{"compound": "Sr3CaBr8", "space_group": "I4/mmm", "system": "+3% uniaxial strain along [001]", "method": "WC", "ΔE vs. the undeformed cell [meV atom⁻¹]": 5.316, "longitudinal stress in uniaxial tension (+) or compression (−) [GPa]": 1.786}
{"compound": "Cr4N", "space_group": "Cmmm", "system": "at 2.5 GPa", "method": "AM05", "average DOS within approximately ±0.2 eV of the Fermi level [states/eV per atom]": 1.051}
{"compound": "Au3Sn2In", "space_group": "P-6m2", "method": "r2SCAN", "E_f [eV per atom]": 0.1}
{"compound": "orthorhombic CdPtSn2O6", "space_group": "Cmmm", "system": "+1.5% uniaxial strain along [001]", "method": "r2SCAN", "a-axis lattice constant [Å]": 7.464, "cell parameter along the b axis [Å]": 10.32, "length of lattice vector c [Å]": 3.295, "ρ_calc [g/cm3]": 8.389, "mean nearest-neighbour distance [Å]": 2.065, "shortest O–X distance (X in the first shell) [Å]": 2.002}
{"compound": "hexagonal BaGeP", "space_group": "P-6m2", "method": "HSE03", "average DOS within approximately ±0.2 eV of the Fermi level [states/eV per atom]": 0.386, "mean magnitude of the group velocity on the Fermi surface [10⁵ m/s]": 7.299}
{"compound": "orthorhombic Sc2AgGa3", "space_group": "Pmm2", "system": "at 4 GPa", "method": "r2SCAN", "volume per atom [Å³/atom]": 17}
{"compound": "YAlSe3", "space_group": "R3m", "method": "TASK", "theoretical E_g^dir [eV]": 3.257}
{"compound": "monoclinic BiInS3", "space_group": "P2_1/m", "system": "+1.6% biaxial strain in the (010) plane", "method": "PBEsol", "volume per atom [Å³/atom]": 26}